La₂RuCuC (lanthanum ruthenium copper carbide) (P4/mmm, tetragonal) | HISS | atomic volume 21.7 Å3/atom
BeCu2GeTeSe3 (P1) | r2SCAN | atomic volume 21.5 Å3/atom
ZrIrCu intermetallic (Cmcm, orthorhombic), at a pressure of 10 GPa | PBEsol | atomic volume 15.3 Å3/atom
B₄PAsSb₂ (Amm2, orthorhombic), -1.5% biaxial strain parallel to (010) | vdW-DF3-opt2 | atomic volume 14.9 Å3/atom
MnBeZn2O4 (I-42m), -2.4% uniaxial strain along [110] | r2SCAN | atomic volume 10.5 Å3/atom
MoRhCu₄ intermetallic (F-43m, cubic) | PBEsol | atomic volume 12.2 Å3/atom
Sn₂Si₃ (tin silicide) (Imm2, orthorhombic) | r2SCAN | atomic volume 25.6 Å3/atom
HfSn₂S₅Se (P3m1, trigonal) | LDA | atomic volume 21.8 Å3/atom
Sc₂Au₃In₂ intermetallic (R-3m, rhombohedral) | HSE06 | atomic volume 21.4 Å3/atom
CdZnSSe (P3m1, trigonal) | Stillinger-Weber (force field) | atomic volume 23.8 Å3/atom
CdZn₅SSe₅ (Cm, monoclinic) | r2SCAN | atomic volume 23.1 Å3/atom
Au₃CuAg₂ intermetallic (C2/m, monoclinic), -1.5% strain applied along the [010] axis | PET-MAD-S 1.6 (machine-learned potential) | atomic volume 16.6 Å3/atom